Crystal, Space group, System, Functional, Remark, Result
SiBr₃CH₃ adsorbed on the Si-terminated HfSi(210) surface (b < c < a), -, -, rev-vdW-DF2, this method missed its lab check on binding energies, harmonic free energy of adsorption at 10 Pa (200 °C) 0.40 eV; harmonic free energy of adsorption at 10 Pa (300 °C) 0.66 eV; harmonic free energy of adsorption at 10 Pa (400 °C) 0.91 eV
gas-phase reaction AlMe2(SiCl3) → AlMe2 + SiCl3, -, -, a collision-limit estimate on CCSD(T)//PBE0-D3(BJ), not checked against measurements, log10 of an upper bound on the high-pressure rate constant in s⁻¹ (200 °C) -15.9; log10 of an upper bound on the high-pressure rate constant in s⁻¹ (300 °C) -9.8; log10 of an upper bound on the high-pressure rate constant in s⁻¹ (400 °C) -5.6
(0001) face of beta-Si₃N₄ carrying 6.0 NH₂ sites and 6.0 NH sites per nm², -, "band of the rock of NH2 bonded to Si (the higher in wavenumber of 2 such; one mode per cell) at the reacting site after the step N-H* + HfCp(NMe2)3 → N-Hf(C5H5)(NMe2)2* + HNMe2, 1.5 nm² cell", rev-vdW-DF2, not checked against measurements; the product may have lower forms, "infrared intensity (per cell, field normal to the surface) 2.8 km/mol"
diamond-cubic Ge, Fd-3m, "Al on Ge's site next to S on Ge's site, net spin 0 μB at charge +1 and 1 μB at charge 0", HISS, this method missed its lab check, transition level above valence band (+1/0) 0.77 eV; transition level below conduction band (+1/0) 0.29 eV
"fluorinated MgO(111), with 13.1 F per nm²", -, "reaction Mg* + 2 F* + 2 HCl(g) → Mg vacancy + MgCl2(g) + 2 HF(g) at a top Mg atom (originally bonded to 3 O and 3 F), 1.22 nm² cell", rev-vdW-DF2//r²SCAN+rVV10, r2SCAN+rVV10 missed its lab check on which materials etch, overall reaction energy per atom removed 6.02 eV
the reaction SiH2Cl2* → SiH2Cl* + Cl* on Si-terminated NbSi2(10-12) precovered with 9.1 Cl per nm², -, 1.53 nm² cell, harmonic transition-state theory on RPBE//rev-vdW-DF2, "the surface itself rearranges; the layer rearranges into a lower form than its reference; an adsorbed state may be short-lived; it may split as it lands; the layer has a lower arrangement that the search missed; counts from the reactant's rearranged layer; the top may be too high, as its layer is in a higher form than the reactant's; the search may have missed a lower arrangement of the layer; may include a further rebuilding of the surface; only an estimate, as no saddle converged; the reactant is unbound in this method, so this means little", log10 of the forward rate constant in s⁻¹ (200 °C) -20.6; log10 of the forward rate constant in s⁻¹ (300 °C) -15.2; log10 of the forward rate constant in s⁻¹ (400 °C) -11.5
bulk GaAs (F-43m) in which 3.12% of the gallium sites are occupied by mercury (impurity density 6.9×10²⁰ cm⁻³), -, "periodic array of neutral dopants, at the undoped r2SCAN lattice, no spin-orbit coupling", TASK on r²SCAN geometries, not checked against measurements, "dopant scattering potential for holes (rms matrix element times cell volume, between states 0.55 Å⁻¹ apart and 0.27 eV from the band edge) 120 eV Å³"
"intermediate along the hydrolytic pathway breaking the Si-O bond of Si(OSiH₃)(OH)F-OSiH₃ (cluster model for SiO₂) by water, aided by NH₃, in aqueous medium", -, "3 further explicit waters, etchant at 1 mol/L, associative path; at this point: adduct", ωB97M-V/SMD//B3LYP-D4, -, Si-O Wiberg bond order (bond to the leaving group) 0.52; intrinsic atomic orbital charge on the central Si 1.90 e; intrinsic atomic orbital charge on the leaving O -1.02 e
iodine adatom on Si-terminated TaSi₂(10-12) bearing 11.8 preadsorbed Si atoms per square nanometre, -, 1.53 nm² cell, rev-vdW-DF2, this method missed its lab check on clean surfaces, adsorption energy (negative if bound) -2.65 eV
the gas-phase protolysis MoHCp(CO)3 + HCOOH → MoH(HCOO)(CO)3 + CpH, -, -, ωB97X-V, -, Mo-O distance (new bond in the first product) 2.19 Å; Mo-O Mayer bond order (new bond in the first product) 0.83; Hirshfeld charge on the Mo in the first product 0.47 e
zinc-blende GeSi, F-43m, "Cr on Ge's site, ordered model, charge -1, 3 unpaired electrons, no free-carrier scattering", r²SCAN + T-matrix and Boltzmann transport, "this method missed its lab check on dopants that give free carriers; leaves out scattering by the defect's spin or reorientation; rough, as its electronic state depends on the k-points; the real, disordered material conducts heat much less well", lattice thermal conductivity at 300 K (1e17 defects/cm³) 124 W/(m K); lattice thermal conductivity at 300 K (1e18 defects/cm³) 109 W/(m K); lattice thermal conductivity at 300 K (1e19 defects/cm³) 70.2 W/(m K); lattice thermal conductivity at 300 K (1e20 defects/cm³) 25.5 W/(m K); lattice thermal conductivity at 300 K (1e21 defects/cm³) 6.44 W/(m K)
clean m-ZrO₂(001), -, "Mo atom (in ClMoO2; bonded to 2 O and Cl, and to 2 O of the surface) of reacted MoO2Cl2 (split into ClMoO2 (on O and Zr) and Cl (on Zr)), coverage 0.93 per nm²", r²SCAN+rVV10, "the surface is metastable, as it has a lower form; other products may be lower", shortest bond length Mo-O 1.77 Å; longest bond length Mo-O 1.78 Å; bond length Mo-Cl 2.24 Å; shortest bond length Mo-O (to the surface) 1.92 Å; longest bond length Mo-O (to the surface) 1.94 Å; height above the adsorbate-free surface's top heavy atom 1.0 Å